crystal & case & functional & remark & reacting H-Cl distance at the transition state [Å] & reacting Hf-O distance at the transition state [Å] & reacting O-H distance at the transition state [Å] & reacting Hf-Cl distance at the transition state [Å] \\
\hline
amorphous SiO$_{2}$ surface bearing 4.1 OH groups per nm² & reaction O-H* + HfCl4 → O-HfCl3* + HCl at a full inhibitor layer of pivalic acid (bound by tBuCOOH + OH* → C5H9O2* + H2O; 2.8 per nm²), less one molecule per cell,, 1.45 nm² periodic slab model & r2SCAN+rVV10 & one patch of a glass that a learned potential made; the slab has a lower form & 1.43 & 2.12 & 1.41 & 2.71 \\